{"formula": "rhombohedral Co7Pt6", "sg": "R-3m", "case": "(10-11) face, t_film = 4.0 Å", "xc": "MACE-MPA-0 (machine-learned potential)", "surface energy σ [J/m²]": 1.89}
{"formula": "Ag2Cr2SiS6", "sg": "C2/m", "case": "(010) surface, 5.1 Å film", "xc": "r2SCAN", "remark": "not the ground state", "surface energy σ [J/m²]": 0.81}
{"formula": "tetragonal Rh3Ni4", "sg": "I4/mmm", "case": "(001) face, t_film = 12.2 Å", "xc": "PBEsol", "surface energy σ [J/m²]": 2.80}
{"formula": "PtCu3", "sg": "I4/mmm", "case": "(100) surface, 3.7 Å film", "xc": "r²SCAN+SOC", "surface energy σ [J/m²]": 1.86}
{"formula": "PdAuAg", "sg": "C2", "case": "(100) surface, 9.2 Å film", "xc": "EAM (force field)", "surface energy σ [J/m²]": 1.10}
{"formula": "orthorhombic CoPd2", "sg": "Immm", "case": "(001) face, t_film = 12.1 Å", "xc": "r2SCAN", "surface energy σ [J/m²]": 1.72}
{"formula": "tetragonal Nb2RhCo2", "sg": "P4/mbm", "case": "(100) face, t_film = 10.1 Å", "xc": "r2SCAN", "surface energy σ [J/m²]": 2.87}
{"formula": "rhombohedral YSiO", "sg": "R-3m", "case": "(11-20) face, t_film = 3.8 Å", "xc": "rev-vdW-DF2", "remark": "doubtful: it includes the strain energy of another functional's geometry", "surface energy σ [J/m²]": 1.35}
{"formula": "orthorhombic In2AlAs3", "sg": "Cmc21", "case": "(110) face, t_film = 4.1 Å", "xc": "MACE-MPA-0 (machine-learned potential)", "surface energy σ [J/m²]": 0.42}
{"formula": "monoclinic Ba4SbI5", "sg": "C2/m", "case": "(100) face, t_film = 10.1 Å", "xc": "r2SCAN", "surface energy σ [J/m²]": 0.10}
{"formula": "hexagonal La3FeAl3Si2", "sg": "P-62m", "case": "(10-10) face, t_film = 18.3 Å", "xc": "vdW-DF3-opt1", "remark": "doubtful: it includes the strain energy of another functional's geometry", "surface energy σ [J/m²]": 1.22}
{"formula": "rhombohedral SrPdGa2", "sg": "R-3m", "case": "(11-20) face, t_film = 6.5 Å", "xc": "r2SCAN", "surface energy σ [J/m²]": 0.93}
{"formula": "orthorhombic Mg3WN3", "sg": "Cmcm", "case": "(001) face, t_film = 6.6 Å", "xc": "PBEsol", "surface energy σ [J/m²]": 1.09}
{"formula": "Mg2CdZnO4", "sg": "Cm", "case": "(010) surface, 8.3 Å film", "xc": "HISS", "remark": "doubtful: it includes the strain energy of another functional's geometry", "surface energy σ [J/m²]": 1.15}
{"formula": "cubic MoCr", "sg": "Pm-3m", "case": "(110) face, t_film = 8.4 Å", "xc": "MS-PBEl", "remark": "doubtful: it includes the strain energy of another functional's geometry", "surface energy σ [J/m²]": 3.19}
{"formula": "trigonal LiGaPb2O6", "sg": "P-31m", "case": "(10-10) face, t_film = 9.3 Å", "xc": "MACE-MPA-0 (machine-learned potential)", "surface energy σ [J/m²]": 0.91}
{"formula": "rhombohedral Sc4AgCu2Ga", "sg": "R-3m", "case": "(10-10) face, t_film = 4.0 Å", "xc": "PBEsol", "surface energy σ [J/m²]": 1.52}
{"formula": "tetragonal Ca4PbTe5", "sg": "I4/mmm", "case": "(100) face, t_film = 9.0 Å", "xc": "r2SCAN", "surface energy σ [J/m²]": 0.57}
{"formula": "MoCoNi2Si5", "sg": "Imm2", "case": "(100) surface, 7.6 Å film", "xc": "r2SCAN", "surface energy σ [J/m²]": 1.67}
{"formula": "cubic Sr2MgSn", "sg": "Fm-3m", "case": "(110) face, t_film = 17.0 Å", "xc": "HISS", "remark": "doubtful: it includes the strain energy of another functional's geometry", "surface energy σ [J/m²]": 0.55}
{"formula": "monoclinic CaMgCu", "sg": "P21/c", "case": "(010) face, t_film = 8.5 Å", "xc": "r2SCAN", "surface energy σ [J/m²]": 0.77}
{"formula": "hexagonal PtAuAg2", "sg": "P-6m2", "case": "(11-20) face, t_film = 7.0 Å", "xc": "PBEsol", "surface energy σ [J/m²]": 1.44}
{"formula": "monoclinic FeCo4Ni8", "sg": "C2/m", "case": "(100) face, t_film = 3.9 Å", "xc": "HSE06", "remark": "doubtful: it includes the strain energy of another functional's geometry", "surface energy σ [J/m²]": 2.00}
{"formula": "Hf2Mo3Ge4", "sg": "P21/c", "case": "(010) surface, 10.2 Å film", "xc": "PET-OMAD-S (machine-learned potential)", "surface energy σ [J/m²]": 2.01}